Computed values

Calculations on aluminum-site zirconium (Zr(Al)) in wurtzite aluminum nitride (charge +1, atom: Al with 4 N at 1.88 to 1.96 Å, 4.9 Å from the defect) with r2SCAN ΔSCF (remark: such values missed their lab check, which had only other elements) yield an EB(Al 2p) − EB(Al 2p, perfect crystal) of 0.58 eV, an initial-state contribution to the Al 2p core-level shift relative to the perfect crystal of 0.61 eV and a final-state contribution to the Al 2p core-level shift relative to the perfect crystal of -0.03 eV.